Q: What does r2SCAN meta-GGA give for KReBr6 in R-3 (ε_biax = -1% in the (0001) plane)?
A: The net spin moment is 0.25 Bohr magnetons per atom.

Task: estimate the MACE-MPA-0 (machine-learned potential) result for Ta2Ag9Ni in I4/mmm (67% unlike-species pairs, I4/mmm ordering).
Answer: shear modulus (VRH average) 31.84 GPa, polycrystalline Young's modulus (Hill) 87.02 GPa, maximum phonon frequency at Γ (simulation cell) 167.1 cm⁻¹, energy per atom referenced to the P4/mmm atomic arrangement 32.27 meV atom⁻¹, Hill-averaged Poisson ratio 0.366 and longitudinal wave velocity of the polycrystalline aggregate 3.708 km s⁻¹

Task: estimate the HSE06 hybrid DFT result for LaScWO6 in P312 (on the lattice of LaAlWO6).
Answer: computed band-gap energy 4.83 eV

Q: What does HSE06+D3(BJ) give for C10H10F6IN2P in C2/m (ε_biax = -0.5% in the (100) plane) (remark: doubtful)?
A: The mh* (harmonic average over directions) is 1.610 m_0.